DFT results

pair of neutral Ge and Cd atoms in vacuum, lowest-energy electronic solution found, interaction potential in units of the bare nucleus–nucleus Coulomb energy by scalar-relativistic r2SCAN (remark: not checked against measurements) -> screening function (2.4 Å apart) -8.69e-05
an isolated pair of neutral Sr and Sb atoms, lowest electronic state found, the interaction energy over the bare nuclei's repulsion by scalar-relativistic r2SCAN (remark: not checked against measurements) -> screening function (0.3 Å apart) 0.122, screening function (0.35 Å apart) 0.0975, screening function (0.4 Å apart) 0.0771, screening function (0.45 Å apart) 0.0616, screening function (0.5 Å apart) 0.0503, screening function (0.6 Å apart) 0.0350
pair of neutral He and Ar atoms in vacuum, lowest-energy electronic solution found, interaction potential in units of the bare nucleus–nucleus Coulomb energy by scalar-relativistic r2SCAN (remark: this method missed its lab check on noble gases' repulsion below 80 eV) -> screening function (0.25 Å apart) 0.300, screening function (0.3 Å apart) 0.255, screening function (0.35 Å apart) 0.214, screening function (0.4 Å apart) 0.179, screening function (0.45 Å apart) 0.149, screening function (0.5 Å apart) 0.125
isolated neutral Tc–Tc atom pair, lowest-energy electronic solution found, interaction potential in units of the bare nucleus–nucleus Coulomb energy by scalar-relativistic r2SCAN (remark: not checked against measurements; r2SCAN's free Tc atom has a configuration that isn't the lowest in CCSD(T)) -> screening function (1.6 Å apart) 0.000116, screening function (1.8 Å apart) -0.000171, screening function (2 Å apart) -0.000219
pair of neutral Lu and W atoms in vacuum, lowest-energy electronic solution found, interaction potential in units of the bare nucleus–nucleus Coulomb energy by scalar-relativistic r2SCAN (remark: not checked against measurements; lacks spin-orbit coupling, which matters here) -> screening function (1.8 Å apart) 7.16e-05, screening function (2 Å apart) -6.95e-06, screening function (2.2 Å apart) -3.84e-05
pair of neutral Li and Co atoms in vacuum, lowest-energy electronic solution found, interaction potential in units of the bare nucleus–nucleus Coulomb energy by scalar-relativistic r2SCAN (remark: not checked against measurements; r2SCAN's free Co atom has a configuration that isn't the lowest in CCSD(T)) -> screening function (1.8 Å apart) -0.00139, screening function (2 Å apart) -0.00240
pair of neutral He and Hg atoms in vacuum, lowest-energy electronic solution found, interaction potential in units of the bare nucleus–nucleus Coulomb energy by scalar-relativistic r2SCAN (remark: not checked against measurements) -> screening function (2.4 Å apart) 0.000280, screening function (2.6 Å apart) 0.000163, screening function (2.8 Å apart) 9.31e-05, screening function (3 Å apart) 5.2e-05
pair of neutral Si and Ti atoms in vacuum, lowest-energy electronic solution found, interaction potential in units of the bare nucleus–nucleus Coulomb energy by scalar-relativistic r2SCAN (remark: not checked against measurements) -> screening function (0.15 Å apart) 0.362, screening function (0.2 Å apart) 0.276, screening function (0.25 Å apart) 0.219, screening function (0.3 Å apart) 0.180, screening function (0.35 Å apart) 0.144, screening function (0.4 Å apart) 0.115
pair of neutral Xe and Ta atoms in vacuum, lowest-energy electronic solution found, interaction potential in units of the bare nucleus–nucleus Coulomb energy by scalar-relativistic r2SCAN (remark: not checked against measurements; lacks spin-orbit coupling, which matters here) -> screening function (2 Å apart) 0.000237, screening function (2.2 Å apart) 0.000115, screening function (2.4 Å apart) 5.23e-05, screening function (2.6 Å apart) 2.3e-05, screening function (2.8 Å apart) 1.12e-05, screening function (3 Å apart) 6.62e-06
pair of neutral Be and Re atoms in vacuum, lowest-energy electronic solution found, interaction potential in units of the bare nucleus–nucleus Coulomb energy by scalar-relativistic r2SCAN (remark: not checked against measurements; lacks spin-orbit coupling, which matters here) -> screening function (0.7 Å apart) 0.0258, screening function (0.8 Å apart) 0.0177, screening function (0.9 Å apart) 0.0121, screening function (1 Å apart) 0.00839, screening function (1.1 Å apart) 0.00576, screening function (1.2 Å apart) 0.00392
pair of neutral Zr and La atoms in vacuum, lowest-energy electronic solution found, interaction potential in units of the bare nucleus–nucleus Coulomb energy by scalar-relativistic r2SCAN (remark: not checked against measurements) -> screening function (0.8 Å apart) 0.0153, screening function (0.9 Å apart) 0.0109, screening function (1 Å apart) 0.00799
an isolated pair of neutral Sc and Zn atoms, lowest electronic state found, the interaction energy over the bare nuclei's repulsion by scalar-relativistic r2SCAN (remark: not checked against measurements) -> screening function (0.5 Å apart) 0.0624, screening function (0.6 Å apart) 0.0394, screening function (0.7 Å apart) 0.0262, screening function (0.8 Å apart) 0.0183, screening function (0.9 Å apart) 0.0131, screening function (1 Å apart) 0.00944
an isolated pair of neutral Li and Ne atoms, lowest electronic state found, the interaction energy over the bare nuclei's repulsion by scalar-relativistic r2SCAN (remark: not checked against measurements) -> screening function (0.05 Å apart) 0.730, screening function (0.07 Å apart) 0.658, screening function (0.1 Å apart) 0.569, screening function (0.125 Å apart) 0.505, screening function (0.15 Å apart) 0.448, screening function (0.2 Å apart) 0.352
pair of neutral B and Os atoms in vacuum, lowest-energy electronic solution found, interaction potential in units of the bare nucleus–nucleus Coulomb energy by scalar-relativistic r2SCAN (remark: not checked against measurements; lacks spin-orbit coupling, which matters here) -> screening function (0.7 Å apart) 0.0242, screening function (0.8 Å apart) 0.0161, screening function (0.9 Å apart) 0.0106, screening function (1 Å apart) 0.00684, screening function (1.1 Å apart) 0.00404, screening function (1.2 Å apart) 0.00211
pair of neutral Ca and Tl atoms in vacuum, lowest-energy electronic solution found, interaction potential in units of the bare nucleus–nucleus Coulomb energy by scalar-relativistic r2SCAN (remark: not checked against measurements) -> screening function (0.7 Å apart) 0.0221, screening function (0.8 Å apart) 0.0152, screening function (0.9 Å apart) 0.0108
an isolated pair of neutral Ar and Sc atoms, lowest electronic state found, the interaction energy over the bare nuclei's repulsion by scalar-relativistic r2SCAN (remark: not checked against measurements) -> screening function (1.8 Å apart) 0.00159, screening function (2 Å apart) 0.000832, screening function (2.2 Å apart) 0.000452, screening function (2.4 Å apart) 0.000269, screening function (2.6 Å apart) 0.000171, screening function (2.8 Å apart) 0.000117
pair of neutral Si and I atoms in vacuum, lowest-energy electronic solution found, interaction potential in units of the bare nucleus–nucleus Coulomb energy by scalar-relativistic r2SCAN (remark: not checked against measurements) -> screening function (0.6 Å apart) 0.0463, screening function (0.7 Å apart) 0.0330, screening function (0.8 Å apart) 0.0233, screening function (0.9 Å apart) 0.0168, screening function (1 Å apart) 0.0125, screening function (1.1 Å apart) 0.00939
pair of neutral Zr and Os atoms in vacuum, lowest-energy electronic solution found, interaction potential in units of the bare nucleus–nucleus Coulomb energy by scalar-relativistic r2SCAN (remark: not checked against measurements) -> screening function (0.35 Å apart) 0.0818, screening function (0.4 Å apart) 0.0642, screening function (0.45 Å apart) 0.0506, screening function (0.5 Å apart) 0.0397, screening function (0.6 Å apart) 0.0253, screening function (0.7 Å apart) 0.0169
pair of neutral C and Zr atoms in vacuum, lowest-energy electronic solution found, interaction potential in units of the bare nucleus–nucleus Coulomb energy by scalar-relativistic r2SCAN (remark: not checked against measurements) -> screening function (0.125 Å apart) 0.402, screening function (0.15 Å apart) 0.348, screening function (0.2 Å apart) 0.271, screening function (0.25 Å apart) 0.220, screening function (0.3 Å apart) 0.176, screening function (0.35 Å apart) 0.141
pair of neutral Ga and Rh atoms in vacuum, lowest-energy electronic solution found, interaction potential in units of the bare nucleus–nucleus Coulomb energy by scalar-relativistic r2SCAN (remark: not checked against measurements) -> screening function (1.3 Å apart) 0.00225, screening function (1.4 Å apart) 0.00142, screening function (1.5 Å apart) 0.000834, screening function (1.6 Å apart) 0.000432, screening function (1.8 Å apart) -3e-05, screening function (2 Å apart) -0.000227
an isolated pair of neutral Li and Os atoms, lowest electronic state found, the interaction energy over the bare nuclei's repulsion by scalar-relativistic r2SCAN (remark: not checked against measurements; lacks spin-orbit coupling, which matters here) -> screening function (0.7 Å apart) 0.0259, screening function (0.8 Å apart) 0.0178, screening function (0.9 Å apart) 0.0121, screening function (1 Å apart) 0.00823, screening function (1.1 Å apart) 0.00561, screening function (1.2 Å apart) 0.00391
pair of neutral Si and Se atoms in vacuum, lowest-energy electronic solution found, interaction potential in units of the bare nucleus–nucleus Coulomb energy by scalar-relativistic r2SCAN (remark: not checked against measurements) -> screening function (0.5 Å apart) 0.0706, screening function (0.6 Å apart) 0.0482, screening function (0.7 Å apart) 0.0324, screening function (0.8 Å apart) 0.0225, screening function (0.9 Å apart) 0.0162, screening function (1 Å apart) 0.0119
pair of neutral O and W atoms in vacuum, lowest-energy electronic solution found, interaction potential in units of the bare nucleus–nucleus Coulomb energy by scalar-relativistic r2SCAN (remark: not checked against measurements) -> screening function (0.5 Å apart) 0.0508, screening function (0.6 Å apart) 0.0331, screening function (0.7 Å apart) 0.0214
pair of neutral Rh and Bi atoms in vacuum, lowest-energy electronic solution found, interaction potential in units of the bare nucleus–nucleus Coulomb energy by scalar-relativistic r2SCAN (remark: not checked against measurements; lacks spin-orbit coupling, which matters here) -> screening function (1.2 Å apart) 0.00301, screening function (1.3 Å apart) 0.00211, screening function (1.4 Å apart) 0.00147, screening function (1.5 Å apart) 0.000997, screening function (1.6 Å apart) 0.000651, screening function (1.8 Å apart) 0.000228
pair of neutral Cu and Cd atoms in vacuum, lowest-energy electronic solution found, interaction potential in units of the bare nucleus–nucleus Coulomb energy by scalar-relativistic r2SCAN (remark: not checked against measurements) -> screening function (0.7 Å apart) 0.0220, screening function (0.8 Å apart) 0.0153, screening function (0.9 Å apart) 0.0108, screening function (1 Å apart) 0.00769, screening function (1.1 Å apart) 0.00543, screening function (1.2 Å apart) 0.00377
pair of neutral He and Sc atoms in vacuum, lowest-energy electronic solution found, interaction potential in units of the bare nucleus–nucleus Coulomb energy by scalar-relativistic r2SCAN (remark: not checked against measurements) -> screening function (0.05 Å apart) 0.708, screening function (0.07 Å apart) 0.632, screening function (0.1 Å apart) 0.538, screening function (0.125 Å apart) 0.476, screening function (0.15 Å apart) 0.426, screening function (0.2 Å apart) 0.350
pair of neutral F and Cd atoms in vacuum, lowest-energy electronic solution found, interaction potential in units of the bare nucleus–nucleus Coulomb energy by scalar-relativistic r2SCAN (remark: not checked against measurements) -> screening function (1.8 Å apart) -0.000690
an isolated pair of neutral Ar and Cs atoms, lowest electronic state found, the interaction energy over the bare nuclei's repulsion by scalar-relativistic r2SCAN (remark: not checked against measurements) -> screening function (0.6 Å apart) 0.0423, screening function (0.7 Å apart) 0.0300, screening function (0.8 Å apart) 0.0224, screening function (0.9 Å apart) 0.0172, screening function (1 Å apart) 0.0134, screening function (1.1 Å apart) 0.0104
pair of neutral Be and Cd atoms in vacuum, lowest-energy electronic solution found, interaction potential in units of the bare nucleus–nucleus Coulomb energy by scalar-relativistic r2SCAN (remark: not checked against measurements) -> screening function (0.9 Å apart) 0.0195, screening function (1 Å apart) 0.0140, screening function (1.1 Å apart) 0.0103, screening function (1.2 Å apart) 0.00767, screening function (1.3 Å apart) 0.00579, screening function (1.4 Å apart) 0.00438
pair of neutral Si and La atoms in vacuum, lowest-energy electronic solution found, interaction potential in units of the bare nucleus–nucleus Coulomb energy by scalar-relativistic r2SCAN (remark: not checked against measurements; r2SCAN's free La atom has a configuration that isn't the lowest in CCSD(T)) -> screening function (1 Å apart) 0.0127, screening function (1.1 Å apart) 0.00976, screening function (1.2 Å apart) 0.00723, screening function (1.3 Å apart) 0.00522, screening function (1.4 Å apart) 0.00366, screening function (1.5 Å apart) 0.00248
pair of neutral Al and Mo atoms in vacuum, lowest-energy electronic solution found, interaction potential in units of the bare nucleus–nucleus Coulomb energy by scalar-relativistic r2SCAN (remark: not checked against measurements) -> screening function (1.8 Å apart) 0.000600, screening function (2 Å apart) 0.000109, screening function (2.2 Å apart) -0.000202, screening function (2.4 Å apart) -0.000338
pair of neutral Si and Sb atoms in vacuum, lowest-energy electronic solution found, interaction potential in units of the bare nucleus–nucleus Coulomb energy by scalar-relativistic r2SCAN (remark: not checked against measurements) -> screening function (1.3 Å apart) 0.00433, screening function (1.4 Å apart) 0.00306, screening function (1.5 Å apart) 0.00206, screening function (1.6 Å apart) 0.00127, screening function (1.8 Å apart) 0.000210, screening function (2 Å apart) -0.000347